formula & symmetry & system & method & remark & result \\
\hline
Ge(100) 2×1 with both atoms of every dimer bearing one H, after 1.6 HCl per nm² have adsorbed & - & 1.28 nm² slab cell & r2SCAN+rVV10 & a rebuilt layer, which a real surface needn't reach; from a provisional projection & ⟨ICOHP⟩ of H–Ge bonds, added H bound to 1 Ge -5.95 eV; average covalent bond order ICOBI between H and Ge for newly added H bonded to 1 Ge 0.94 \\
single Zr adatom on the Hf(0001) surface & - & - & DFT-PBEsol & - & nearest-neighbor Hf distance at the lowest-energy site 2.76 Å; z$_{ad}$ − z$_{top}$(clean) at the lowest-energy site 2.13 Å; size of the adatom's Hirshfeld spin moment at its lowest-energy binding site 0.42 μB \\
third intermediate in the aqueous cleavage of the Si-O bond of SiF3-OZr(OH)3 (a cluster model of a silicate of Zr) by HF2⁻ & - & 3 further explicit waters, etchant at 1 mol/L, associative path; at this point: adduct & ωB97M-V/SMD//B3LYP-D4 & - & Wiberg bond order between the central Si and the leaving O 0.47; intrinsic atomic orbital (IAO) charge on the Si center 2.00 e; IAO atomic charge on the departing O atom -0.83 e \\
bare bixbyite Y2O3(111) & - & recoil ejection of O from the surface, momentum imparted along the outward normal to O lying 1.36 Å below the uppermost atom and held to the surface by 4 O-Y bonds, 1.94 nm² surface cell at 0 K & RPBE on r2SCAN geometries & not checked against measurements & unrelaxed binding energy of O (cost of removal as a neutral atom, all atoms fixed) 8.87 eV \\
layered hexagonal (held flat) AlN with In on 12.5% of the cation sites and La on 12.5% of the cation sites & - & stress-free, one quasi-random Al36In6La6N48 cell & r2SCAN+rVV10 & - & effective number of nearest neighbors of N 3.5; average bond distance of N to its bonded neighbors 1.959 Å \\
gas-phase ion-pair formation e⁻ + GaMe2(iPr-amd) → GaMe(iPr-amd)⁺ + CH3⁻ + e⁻ & - & iPr-amd: N,N'-diisopropylacetamidinato & ωB97M-V//ωB97X-D3(BJ) & not checked against measurements & thermodynamic threshold energy at 0 K 8.27 eV \\
gas-phase silylation MgCp2 + SiH4 → Mg(SiH3)Cp + CpH & - & - & transition-state theory with Eckart tunneling on ωB97M-V//ωB97X-D3(BJ) & not checked against measurements & base-10 logarithm of the limiting high-pressure rate constant k$_{∞}$ in cm³ molecule⁻¹ s⁻¹ at 100 °C -34.7; base-10 logarithm of the limiting high-pressure rate constant k$_{∞}$ in cm³ molecule⁻¹ s⁻¹ at 200 °C -30.0; base-10 logarithm of the limiting high-pressure rate constant k$_{∞}$ in cm³ molecule⁻¹ s⁻¹ at 300 °C -26.8; base-10 logarithm of the limiting high-pressure rate constant k$_{∞}$ in cm³ molecule⁻¹ s⁻¹ at 400 °C -24.5 \\
a-InGaZnO$_{4}$ with OH coverage of 6.9 nm⁻² & - & Si atom (in C2H7NSi; bonded to H and N, and to 2 O of the surface) of the adsorbed product of the step O-H* + O-SiH(NMe2)2* → (O)2SiH(NMe2)* + HNMe2 (earlier: SiH(NMe2)3 binds at O-H and loses NMe2 as HNMe2), 0.86 nm⁻² coverage & PBEsol ΔSCF on r2SCAN+rVV10 geometries & not checked against measurements; one small patch, and a learned potential made the glass; the surface is metastable, as it has a lower form; the product may have lower forms & Si 2p3/2 core-electron binding-energy shift relative to Si with H and 3 N neighbours in gas-phase SiH(NMe2)3 -0.27 eV \\
the reaction H2O2* → OOH* + H* on Ir(111) precovered with 2.9 CH2CHCH2 per nm² & - & 1.03 nm² cell & optB88-vdW//rev-vdW-DF2 & not checked against measurements; an adsorbed state may be short-lived & reaction energy with each species adsorbed separately -0.16 eV \\
the aqueous equilibrium [Ge(OH)4] + C4H6O5 ⇌ [Ge(C4H5O5)(OH)3] + H2O & - & ligand, in any protonation state: L-malate & ωB97M-V/SMD//B3LYP-D4 with no outer waters & not checked against measurements, and ωB97M-V/SMD's mean absolute error on binding constants is 9.3 log units & decadic logarithm of K$_{eq}$ at 25 °C -2.7; standard reaction Gibbs energy at 25 °C 15.5 kJ mol⁻¹ \\
AlClF$_{2}$(ads) → AlClF(ads) + F(ads) on Al-terminated Ni$_{2}$Al$_{3}$(10-11) & - & - & optB88-vdW//rev-vdW-DF2 & the same calculation in rev-vdW-DF2 missed its lab check & forward barrier E$_{a}$,fwd, referenced to the adsorbed reactant 0.55 eV; transition-state energy referenced to the vapor-phase reactant -2.14 eV \\
reaction Ni(iPr-amd)2(g) + SiH4(g) → NiSi(s) + 2 CH3CH(CH3)NCHCH3(g) + 4/3 CH3CCH(g) + 2 HCN(g) + 13/3 H2(g) & - & iPr-amd: N,N'-diisopropylacetamidinate & r2SCAN+rVV10//rev-vdW-DF2 & this method missed its lab check, putting depositions too far uphill & reaction energy (electronic) 6.51 eV; ΔG$_{rxn}$ (200 °C, each gas at 1 bar) -0.07 eV; ΔG$_{rxn}$ (300 °C, each gas at 1 bar) -1.22 eV; ΔG$_{rxn}$ (400 °C, each gas at 1 bar) -2.39 eV \\
HfZrO$_{4}$ (hafnium zirconate) & #7 & hydrogen-tungsten pair (H$_{i}$–W$_{Hf}$), polar orthorhombic phase, Hf and Zr in alternate (001) planes, charge +1, spin 1, about C1 symmetry, nucleus: O with 1 W at 2.07 Å, 2 Zr at 2.15 to 2.28 Å and 1 Hf at 2.23 Å, 2.07 Å from the atom with the most spin & r2SCAN on HSE06 geometries & - & ∫(ρ↑ − ρ↓) dV over the atom's Voronoi cell 0.070 electrons \\
MoBr$_{4}$* → MoBr$_{3}$* + Br* on Si-terminated Mo$_{3}$Si(110) with 7.4 Br nm⁻² preadsorbed & - & slab cell with a surface area of 1.35 nm² & RPBE//rev-vdW-DF2 & - & transition-state energy referenced to the vapor-phase reactant 4.95 eV \\
MoN (molybdenum mononitride) & #62 & iron interstitial & optB86b-vdW on r2SCAN geometries & not checked against measurements; the perfect host can distort, which makes this less sure & dissolution energy of Fe, referenced to bulk Fe 3.27 eV \\
HI adsorbed on the Mo(110) surface at an ethylbenzene precoverage of 1.7 nm⁻² & - & 1.75 nm² cell, PhEt: ethylbenzene & RPBE//rev-vdW-DF2 & the same calculation in rev-vdW-DF2 missed its lab check on clean surfaces; the search may have missed a lower arrangement of the layer & surface binding energy of the adsorbate, E$_{b}$ (negative if bound) 0.00 eV \\
bulk LaCl3 & P63/m & etch reaction LaCl3(s) + C2H6(g) → LaCl2(C2H5)(g) + HCl(g) & rev-vdW-DF2//r2SCAN+rVV10 & only r2SCAN+rVV10 has a lab check's verdict & ΔE$_{overall}$ per atom removed 5.71 eV \\
SiH$_{2}$CH$_{3}$(ads) → SiHCH$_{3}$(ads) + H(ads) on HfSi(210) (Si termination, b < c < a setting) & - & - & r2SCAN+rVV10//rev-vdW-DF2 & the same calculation in rev-vdW-DF2 missed its lab check & forward barrier E$_{a}$,fwd, referenced to the adsorbed reactant 0.31 eV \\
non-crystalline In–Ga–Zn oxide with [In]:[Ga]:[Zn] = 1:3:6 & - & O atom (bonded to 1 Ga and 2 Zn; 3.88 Å from the defect) at an O vacancy (charge +2; the missing O was bonded to 1 Ga and 2 Zn; nearest metals Zn at 1.8 Å, Ga at 2.4 Å, Zn at 2.5 Å, Zn at 2.7 Å and Ga at 2.8 Å) & DFT (r2SCAN) & not checked against measurements; a learned potential made the glass; includes a lasting rearrangement of the glass; without the cell's charged background, about 0.2 eV higher per unit of positive charge; with the core hole its sign may differ & O 1s binding energy shift without final-state effects, relative to the O average in the defect-free film -0.13 eV; initial-state O 1s core-level binding energy shift relative to the same atom in the defect-free structure 0.03 eV \\
clean (0001)-oriented α-Al$_{2}$O$_{3}$ surface & - & Cl atom (bonded to Al of the surface; one of 2 alike) of reacted SiCl2 (split into Si (on O) and 2 × Cl (on Al)), 0.73 nm⁻² coverage & HSE06 ΔSCF on r2SCAN+rVV10 geometries & its lab check passed, but had no case like this; other products may be lower & Cl 2p3/2 binding energy (referenced to the vacuum level of the adsorbate-free surface, calibrated to one measured line) 202.91 eV \\
amorphous SiO2 of ordinary density, built by bond switching & - & one NO molecule, at one cell's lowest site, centred 3.2 Å from the nearest atom of the undisturbed glass, closest contact O to O 3.16 Å, at rest & r2SCAN+rVV10 & the glass is a bond-switching model; the search can miss sites where the gas takes an electron or reacts & maximum guest harmonic frequency in the frozen-host approximation 1990 cm-1; 2nd highest harmonic vibrational wavenumber of the guest in the rigid glass 100 cm-1; 3rd highest harmonic normal-mode frequency of the gas species with the glass network fixed 70 cm-1; ω$_{harm}$ of the guest (4th highest mode, fixed host) 60 cm-1; ω$_{harm}$ of the guest (5th highest mode, fixed host) 50 cm-1; ω$_{harm}$ of the guest (6th highest mode, fixed host) 30 cm-1 \\
MoO$_{2}$Cl$_{2}$ on unpassivated, bare Ni(100) & - & intact molecule, surface coverage 1.04 nm^-2 & r2SCAN+rVV10 & this method missed its lab check; at best metastable, as a reacted form is lower in r2SCAN+rVV10 & adsorption energy, negative when adsorption is favourable -3.06 eV \\
FeAl & Pm-3m & cleavage on the (111) plane & DFT (r2SCAN) & this method missed its lab check; a lower, probably false magnetic state was set aside; leaves out plastic flow and lattice trapping & ideally brittle (Griffith) mode I toughness, minimised over crack front orientation 1.35 MPa m^0.5; highest mode-I Griffith critical stress intensity K$_{G}$ among all crack-front directions 1.37 MPa m^0.5 \\
pristine Pt(111) surface & - & reaction WF6 → WF5* + F* (dissociative adsorption), in-plane supercell area 1.07 nm² & rev-vdW-DF2//r2SCAN+rVV10 & not checked against measurements; its electronic state is in doubt & ΔE$_{ads}$ before reaction (negative if bound) -0.25 eV; reaction energy from separated reactants to product 0.84 eV; reaction energy for the lowest-energy site found, from separated reactants to product 0.77 eV \\
amorphous In-Ga-Zn oxide (In:Ga:Zn = 3:1:1) & - & O atom (bonded to 1 In and 2 Ga; 2.80 Å from the defect) at an O vacancy with one H 3.4 Å away (charge -1; as H on metal; the missing O was bonded to 2 In, 1 Ga and 1 Zn; the metals nearest to the vacant site are In at 1.9 Å, In at 1.9 Å, In at 2.5 Å, Zn at 2.5 Å and Ga at 3.3 Å) & HSE06 on r2SCAN geometries & such values missed their lab check; a learned potential made the glass; metals trap two of the electrons, and in HSE06 such forms are almost never as stable as charge +1 & C_Q (e²qQ/h) of ¹⁷O 4.81 MHz \\
a-InGaO (In:Ga = 3:1) & - & O atom (bonded to 2 In and 1 Ga; 3.75 Å from the defect) at interstitial H (charge -1; as a hydroxyl; nearest metals In at 2.4 Å, Ga at 2.6 Å, In at 2.6 Å, In at 2.7 Å and In at 2.8 Å) & LAK on r2SCAN geometries & such values missed their lab check; a learned potential made the glass; it may ionize in a larger cell; metals trap two of the electrons, and in HSE06 such forms are almost never as stable as charge +1 & C_Q (e²qQ/h) of ¹⁷O 5.75 MHz \\
the gas-phase dissociative ionization e⁻ + TiCl2(NMe2)2 → TiCl2(NMe2) + NMe2⁺ (rearranged) + 2 e⁻ & - & - & r2SCAN-D4//ωB97X-D3(BJ) & not checked against measurements & thermodynamic threshold energy at 0 K 9.19 eV \\
non-crystalline In–Ga–Zn oxide with [In]:[Ga]:[Zn] = 5:1:6 & - & In atom (neighbours O at 2.04, 2.14, 2.15 and 2.23 Å; H at 1.81 Å; nearest metal Zn at 3.10 Å; 1.81 Å from the defect) at an O vacancy holding one H (charge -1; as H on metal; the missing O was bonded to 3 In and 1 Ga; nearest metals In at 2.2 Å, In at 2.6 Å, Ga at 2.7 Å, In at 2.8 Å and In at 3.3 Å) & r2SCAN ΔSCF & not checked against measurements; a learned potential made the glass; it may ionize in a larger cell; metals trap two of the electrons, and in HSE06 such forms are almost never as stable as charge +1; without the cell's charged background, about 0.2 eV higher per unit of positive charge & In 3d XPS binding energy shift vs. the mean over In atoms in the defect-free film -0.23 eV \\
amorphous phase of GeSe & - & reaction Ge-Ge + CH3OH → Ge-OCH3 + H-Ge of one molecule with one Ge-Ge bond, single site chosen for a low-energy TS: bond length 2.55 Å, Ge under attack bound to 1 Se and 3 Ge, departing Ge bound to 3 Se and 1 Ge with angles of 110°, 110° and 127° to that bond & r2SCAN+rVV10 & barely checked against measurements; a learned potential made the glass; other bonds change too; probably about 0.2 eV too low, to judge by coupled cluster on molecules; the highest of 2 saddles; a higher saddle may lie on the way & E$_{TS}$ (vs. free gas + empty glass) 1.21 eV; transition-state energy above the molecule's lowest state beside the bond 0.64 eV \\
Co(CH$_{2}$CHCH$_{2}$)(CO)$_{3}$* → Co(CO)$_{3}$* + CH$_{2}$CHCH$_{2}$* on Co(0001) & - & - & optB88-vdW//rev-vdW-DF2 & this method puts whole depositions too far uphill; a ligand is bound by another atom than usual & reaction energy with each species adsorbed separately -0.45 eV \\
the reaction Ti(CH3)2Cp2* → Ti(CH3)2(Cp)* + (Cp)* on Si/Ti-terminated C54-TiSi2(131) (axes a < b < c) & - & - & optB88-vdW//rev-vdW-DF2 & the same calculation in rev-vdW-DF2 missed its lab check; only an estimate, as no saddle converged & forward barrier E$_{a}$,fwd, referenced to the adsorbed reactant 1.21 eV; transition-state energy referenced to the vapor-phase reactant -0.73 eV \\
interstitial H in amorphous In-Ga oxide (In:Ga = 1:2) & - & 180-atom sample no. 7, Fermi level at the conduction band minimum, against ½H2 & HSE06 (relaxed in HSE06) & a learned potential made the glass; not checked against measurements & formation energy E^f[X^q] of the lowest-energy site, q = +1 -0.93 eV \\